Computed values

With r2SCAN, we obtain for an O atom (bonded to 2 In and 2 Ga; 3.26 Å from the defect) at interstitial H (charge -1; as a hydroxyl; nearest metals Ga at 2.3 Å, In at 2.8 Å, In at 2.9 Å, In at 3.2 Å and In at 3.3 Å) in InGaZnO4 in the amorphous state (remark: not checked against measurements; a learned potential made the glass; it may ionize in a larger cell; metals trap two of the electrons, and in HSE06 such forms are almost never as stable as charge +1; without the cell's charged background, about 0.2 eV higher per unit of positive charge; with the core hole its sign may differ) an initial-state O 1s binding-energy shift (relative to its element's mean in the defect-free film) of 0.12 eV and an initial-state O 1s binding-energy shift (relative to the same atom without the defect) of -0.02 eV.

With LDA + Kubo-Greenwood on PBEsol geometries, we obtain for randomly distributed substitutional H on N sites in NTa in Fm-3m (2.9 per 100 lattice sites, or 6% of the N sites, atoms at rest, averaged over directions) (remark: not checked against measurements; may be somewhat high, as the method gives the perfect crystal a resistivity too; the perfect host distorts too; part may come from the host's own distortion) a residual resistivity of 57.7 μΩ cm and a residual resistivity per defect concentration of 20 μΩ cm per % of sites.

Calculations on a suspended 0.56 nm diameter [100]-oriented nanowire of AlNi in Pm-3m (6 atoms per repeat, as Al3Ni3) with r2SCAN (remark: magnetic here, unlike the bulk, perhaps spuriously; functionals differ widely on its moments; its moments gain little, and may vanish with more k-points) yield a density of states at the Fermi level of 0.551 states/(eV atom).

With transition-state theory on r2SCAN+rVV10, we obtain for the reaction O-H* + Hf(NMe2)4 → O-Hf(NMe2)3* + HNMe2 (Hf(NMe2)4 = tetrakis(dimethylamido)hafnium) at a full inhibitor layer of trimethoxy(propyl)silane (bound by Si(nPr)(OMe)3 + H* → SiC5H13O2* + CH4O; 2.8 per nm²) on a-SiO2 with a surface OH coverage of 4.1 per nm² (1.45 nm² cell, gas at 10 Pa) (remark: not checked against measurements; from a constrained structure, not a true saddle; one patch of a glass that a learned potential made; the slab has a lower form; with estimated vibrations) a log10 of the net rate per site in s⁻¹, ignoring competing reactions (150 °C) of -24.6, a log10 of the net rate per site in s⁻¹, ignoring competing reactions (250 °C) of -21.0 and a log10 of the net rate per site in s⁻¹, ignoring competing reactions (350 °C) of -18.4.

With r2SCAN+rVV10, we obtain for an F atom (bonded to Hf of the surface) of reacted ClF3 (split into ClF2 (on Hf) and F (on Hf)) on (-111)-oriented monoclinic HfO2 after surface hydroxylation (2.3 × 10¹⁴ terminal and 2.3 × 10¹⁴ bridging OH groups/cm²) (coverage 0.76 per nm²) (remark: other products may be lower) a bond length F-Hf (to the surface) of 2.02 Å and a height above the adsorbate-free surface's top heavy atom of 0.3 Å.

Calculations on the band of the antisymmetric Mo-F stretch of F bonded to Mo (mixed with the torsion of NH2 bonded to Si; the lower in wavenumber of 2 such; one mode per cell) at the reacting site after the step N-MoF5* + NH3 → N-MoF4(NH2)* + HF (earlier: MoF6 binds at N-H and loses F as HF; one surface proton had also moved) on β-Si3N4(0001) with 6.0 NH2 and 6.0 NH per nm² (1.5 nm² cell) with r2SCAN+rVV10 (remark: the product may have lower forms; less sure, as it couples to atoms that were held) yield a share of the named motion in the band of 51 %.

With r2SCAN+rVV10, we obtain for the 180° domain wall on (100) in tetragonal PbTiO3 (at +1% biaxial strain across the polar axis) (remark: not checked against measurements) a wall energy of 165.6 mJ/m², a barrier for the whole wall to move one step of 71.5 mJ/m², a change in polarization across the wall of 177.4 μC/cm², an expansion across the wall of -1 pm and a largest Bloch-like polar displacement in the wall of 0.260 Å.

With ωB97M-V/SMD//B3LYP-D4 with no outer waters and a literature proton hydration energy, we obtain for the aqueous equilibrium [Sb(OH)3] + NO3⁻ + H2O + H⁺ ⇌ [Sb(NO3)(OH)2(H2O)2] (ligand, in any protonation state: nitrate) (remark: not checked against measurements, and ωB97M-V/SMD's mean absolute error on binding constants is 8.1 log units) a log10 of the equilibrium constant at 25 °C of -6.7 and a standard Gibbs energy of reaction at 25 °C of 38.3 kJ/mol.

With detailed balance with unit sticking on r2SCAN+rVV10//rev-vdW-DF2, we obtain for CH2CHOH* on Mo(110) (remark: the same calculation in rev-vdW-DF2 missed its lab check on binding energies) a log10 of the desorption rate constant in s⁻¹ (200 °C) of -4.3, a log10 of the desorption rate constant in s⁻¹ (300 °C) of -0.4 and a log10 of the desorption rate constant in s⁻¹ (400 °C) of 2.3.

With CCSD(T)//ωB97X-D3(BJ), we obtain for dissociative ionization of gas-phase SbO2Br by electron impact to give SbOBr⁺ + O + 2e⁻ (remark: not checked against measurements) a thermochemical threshold energy at 0 K of 12.26 eV.

Calculations on the reaction GeH3Cl(g) → GeH3* + Cl* (dissociative adsorption; the two halves go to facing atoms of two dimer rows) at whichever two nearby dimer atoms give the lowest path (bare Si and bare Si) on clean Si(001)-2×1 (2.36 nm² cell) with r2SCAN+rVV10 (remark: not checked against measurements; a state with two lone dangling bonds may have a lower, spin-polarized form) yield a reaction energy (from the separated reactants to the product) of -2.49 eV.

With optB88-vdW//rev-vdW-DF2, we obtain for the reaction Ru(cod)(CO)3(g) + 19 O3(g) → Ru(s) + 11 CO2(g) + 6 H2(g) + 19 O2(g) (cod: 1,5-cyclooctadiene) (remark: this method missed its lab check, putting depositions too far uphill) an electronic reaction energy of -64.17 eV, a reaction free energy with each gas at 1 bar (200 °C) of -75.30 eV, a reaction free energy with each gas at 1 bar (300 °C) of -77.45 eV and a reaction free energy with each gas at 1 bar (400 °C) of -79.58 eV.